DFT results

DD-r²SCAN predicts that a nickel-for-aluminum substitution in aluminum nitride (overall spin moment 3 μB when the defect charge is 0, 2 μB when it is -1) has a configuration coordinate displacement ΔQ for the 0/-1 transition of 0.89 amu^½ Å and a maximum displacement of any atom between the q = 0 and q = -1 geometries of 0.12 Å. HSE gives Hg on Hf's site in monoclinic HfO2 in P21/c (net spin 0 μB at charge +2 and 1 μB at charge +1) a configuration coordinate displacement ΔQ for the +2/+1 transition of 3.54 amu^½ Å and a maximum displacement of any atom between the q = +2 and q = +1 geometries of 0.20 Å. r²SCAN predicts that a zinc vacancy in monoclinic IGZO in P2/m, monoclinic (ordered-cation model, N↑ − N↓ equivalent to 1 μB at q = +1 and 0 μB at q = 0) (remark: one charge is never the lowest (negative U)) has a configuration coordinate displacement ΔQ for the +1/0 transition of 3.43 amu^½ Å and a maximum displacement of any atom between the q = +1 and q = 0 geometries of 0.31 Å. HISS predicts that a scandium-for-silicon substitution in alpha-quartz silica (total magnetic moment 2 μB for q = +1 and 1 μB for q = 0, metastable configuration at q = +1) (remark: the same atoms are lower as another defect) has a configuration coordinate displacement ΔQ for the +1/0 transition of 1.92 amu^½ Å and a maximum displacement of any atom between the q = +1 and q = 0 geometries of 0.18 Å. r²SCAN predicts that an iridium-for-silicon substitution in 4H-silicon carbide (at the h site of Si, total magnetic moment 0 μ_B for q = +1 and 1 μ_B for q = 0) has a configuration coordinate displacement ΔQ for the +1/0 transition of 0.58 amu^½ Å and a maximum displacement of any atom between the q = +1 and q = 0 geometries of 0.07 Å. HSE predicts that an O vacancy near the interface of amorphous SiO2 on amorphous InGaZnO4 (model 2) (1.7 Å into the amorphous SiO2 from interface 1, at a site bonded to 2 Si) (remark: one site in one model; includes a wider rearrangement of the stack; not converged with the cell's size; this method missed its lab check; includes rebonding) has a configuration coordinate displacement ΔQ for the +2/0 transition of 25.0 amu^½ Å. HSE gives oxygen vacancy near the HfO2/Si(001) interface (4.2 Å deep in a-HfO2 on the lower Si(001) face, interface 2, 3 Hf neighbours) (remark: one site in one model; one charge is only metastable; the defect moves or rebonds away from this site; not converged with the cell's size; a lower structure may be missing; this method missed its lab check; includes rebonding) a configuration coordinate displacement ΔQ for the +2/+1 transition of 16.5 amu^½ Å. HSE gives interstitial molybdenum in gallium nitride (total magnetic moment 2 μB for q = +4 and 3 μB for q = +3, metastable configuration at q = +4) a configuration coordinate displacement ΔQ for the +4/+3 transition of 2.52 amu^½ Å and a maximum displacement of any atom between the q = +4 and q = +3 geometries of 0.15 Å. HSE predicts that an arsenic-for-nitrogen substitution in beta-silicon nitride (nitrogen site having 3 silicon neighbours, mean distance 1.74 Å, excess of spin-up over spin-down worth 1 μB at charge -3 and 0 μB at charge -4) (remark: it has rearranged away from the named sites; one charge is never the lowest (negative U); an unsure charge correction) has a configuration coordinate displacement ΔQ for the -3/-4 transition of 3.81 amu^½ Å and a maximum displacement of any atom between the q = -3 and q = -4 geometries of 0.35 Å. HSE gives V_O near the SiO2/GaN(1-100) interface (z = 4.3 Å into a-SiO2 (z = 0 at interface 2), bonding neighbors: 2 Si) (remark: one site in one model; not converged with the cell's size; this method missed its lab check; includes rebonding) a configuration coordinate displacement ΔQ for the +2/0 transition of 15.8 amu^½ Å. r²SCAN gives interstitial zirconium in silicon (overall spin moment 2 μB when the defect charge is +2, 3 μB when it is +1) (remark: the spin is unsure) a configuration coordinate displacement ΔQ for the +2/+1 transition of 0.89 amu^½ Å and a maximum displacement of any atom between the q = +2 and q = +1 geometries of 0.06 Å. HISS predicts that an oxygen vacancy in α-alumina in R-3c, rhombohedral (overall spin moment 1 μB when the defect charge is -1, 0 μB when it is -2) (remark: one charge is never the lowest (negative U)) has a configuration coordinate displacement ΔQ for the -1/-2 transition of 2.13 amu^½ Å and a maximum displacement of any atom between the q = -1 and q = -2 geometries of 0.28 Å.